Compound	Symmetry	Functional	Remark	Result
SrScAgS3	Cmcm	HSE06 hybrid DFT	-	energy of formation -1.66 eV/atom
HfZr2TiN2	Amm2	GGA-PBEsol	-	bulk modulus 197 GPa
Cd3Zn3S4Se2	P3m1	r2SCAN+D3(BJ)	doubtful: it includes the strain energy of another functional's geometry	energy of formation -0.86 eV/atom
ScVSi	P4/nmm	r2SCAN meta-GGA	-	lattice constant a 3.721 Å; lattice constant c 7.180 Å; density 4.142 g/cm³; mean distance to the nearest neighbour 2.610 Å; mean distance from V to its 8 nearest neighbours 2.587 Å